Ca5O6Zn in C2/m, Ni replacing Zn (NiZn), in the growth regime where the defect forms most readily; r2SCAN with HSE06 band edges; defect formation energy of the +2 charge state for EF at the valence band edge -2.32 eV; defect formation energy of the +1 charge state for EF at the valence band edge -1.21 eV; defect formation energy of the 0 charge state for EF at the valence band edge 0.00 eV; defect formation energy of the -1 charge state for EF at the valence band edge 4.25 eV; defect formation energy of the -2 charge state for EF at the valence band edge 9.04 eV